{"formula": "PtS2-supported PtSSe layer (Se-Pt-S upward) in AbC CaB registry", "case": "sites labeled bottom to top, uppercase for anions and lowercase for cations, strained to the same lattice parameter", "xc": "HSE06-D3(BJ) on r2SCAN+rVV10 geometries", "remark": "not checked against measurements", "out-of-plane potential difference (top minus bottom, in vacuum) [mV]": -748.2}
{"formula": "parallel bilayer of CdI2-type ZnBr2 on PtSe2 midway between AbC AbC and AbC BcA stacking", "case": "sites labeled bottom to top, uppercase for anions and lowercase for cations, strained to the same lattice parameter", "xc": "rev-vdW-DF2", "remark": "not checked against measurements", "out-of-plane potential difference (top minus bottom, in vacuum) [mV]": 178.2}
{"formula": "a bilayer of α-In2Se3-type Al2Te3 (fourfold side down) in AbBcA AcCbA stacking", "case": "sites lettered from the bottom, anions in capitals", "xc": "rev-vdW-DF2", "remark": "not checked against measurements; rough, as the gap is nearly or fully closed", "out-of-plane potential difference (top minus bottom, in vacuum) [mV]": -2068.0}
{"formula": "ZrSe2-supported SnSSe layer (Se-Sn-S upward) in AbC BaC registry", "case": "sites labeled bottom to top, uppercase for anions and lowercase for cations, strained to the same lattice parameter", "xc": "rev-vdW-DF2", "remark": "not checked against measurements", "out-of-plane potential difference (top minus bottom, in vacuum) [mV]": -385.7, "frequency of the shearing vibration between rigid layers [cm-1]": 11.9, "rigid-layer breathing mode frequency [cm-1]": 30.5}
{"formula": "bilayer of PtSSe (Se-Pt-S from the bottom) on H-MoTe2 in AbA CaB stacking", "case": "sites labeled bottom to top, uppercase for anions and lowercase for cations, strained to the same lattice parameter", "xc": "optB86b-vdW", "remark": "not checked against measurements", "out-of-plane potential difference (top minus bottom, in vacuum) [mV]": -809.7, "frequency of the shearing vibration between rigid layers [cm-1]": 16.1, "rigid-layer breathing mode frequency [cm-1]": 25.4}
{"formula": "bilayer of GaSe-type Ga2SeTe (Se-Ga-Ga-Te from the bottom) on ZrSe2 in AbC AbbA stacking", "case": "sites labeled bottom to top, uppercase for anions and lowercase for cations, strained to the same lattice parameter", "xc": "rev-vdW-DF2", "remark": "not checked against measurements; rough, as the gap is nearly or fully closed", "out-of-plane potential difference (top minus bottom, in vacuum) [mV]": 396.1, "frequency of the shearing vibration between rigid layers [cm-1]": 16.5, "rigid-layer breathing mode frequency [cm-1]": 28.3}
{"formula": "bilayer of GaSe-type GaInSe2 (Se-Ga-In-Se from the bottom) on ZrSe2 in AbC CaaC stacking", "case": "sites labeled bottom to top, uppercase for anions and lowercase for cations, strained to the same lattice parameter", "xc": "rev-vdW-DF2", "remark": "not checked against measurements", "out-of-plane potential difference (top minus bottom, in vacuum) [mV]": -97.8}
{"formula": "bilayer of GaSe-type Ga2SSe (Se-Ga-Ga-S from the bottom) on PtSe2 in AbC BccB stacking", "case": "sites labeled bottom to top, uppercase for anions and lowercase for cations, strained to the same lattice parameter", "xc": "HSE06-D3(BJ) on r2SCAN+rVV10 geometries", "remark": "not checked against measurements", "out-of-plane potential difference (top minus bottom, in vacuum) [mV]": -128.8}